First-principles data

compound & system & theory & remark & result \\
\hline
bare β-Si3N4(0001) & etch step *NH + HF(g) → F (on 1 Si) + *NH-H (HF splitting its H-F bond; once the site has reacted with 1 HF), 1.50 nm² cell & r2SCAN+rVV10 & the surface is metastable, as it has a lower form & slab HOMO energy vs. vacuum before the reaction step -6.19 eV; slab conduction band minimum (CBM) including surface states, relative to vacuum, before reaction -3.39 eV; Δμ$_{⊥}$ per cell (initial surface → adsorbed products, outward positive) -0.05 e Å \\
amorphous HfO$_{2}$ surface with 6.7 OH nm⁻² & simulation cell with a 1.20 nm² cross-section parallel to the surface & HSE06//r2SCAN+rVV10 & one patch of a glass that a learned potential made & HOMO level of the slab relative to vacuum -6.37 eV; conduction band minimum of the slab relative to vacuum -1.06 eV \\
(110)-oriented germanium in which every top surface atom carries one H atom & etch step (*Ge)(*GeH)2GeH + HCl(g) → (*Ge)(*GeH)GeHCl + *GeH2 (HCl breaking the Ge-Ge chain bond), computational cell spanning 1.36 nm² in the surface plane & r2SCAN+rVV10 & its k-points omit Γ, so the gap may be too wide & slab HOMO energy vs. vacuum before the reaction step -4.97 eV; slab conduction band minimum (CBM) including surface states, relative to vacuum, before reaction -2.84 eV \\
a-SiO$_{2}$ with a surface OH coverage of 4.1 per nm² & full inhibitor layer of (dimethylamino)trimethylsilane (bound by SiMe3(NMe2) + H* → SiC3H9* + C2H7N), A = 1.45 nm², θ = 2.8 molecules nm⁻² & r2SCAN+rVV10 & one patch of a glass that a learned potential made; the slab has a lower form & E$_{HOMO}$ − E$_{vac}$ of the slab -6.93 eV; conduction band minimum of the slab relative to vacuum -1.22 eV \\